LaMgIr2Ge2 in P-3m1; r²SCAN; average volume per atom 19.0 Å³/atom
tetragonal Ca2Ni3PtSn4 in P-4m2, #115; r²SCAN; average volume per atom 20.3 Å³/atom
Sr3La3MgTe8 in R-3m; r2SCAN+rVV10; average volume per atom 36.7 Å³/atom
ScHfWO6 in P42nm; r2SCAN+U; average volume per atom 12.0 Å³/atom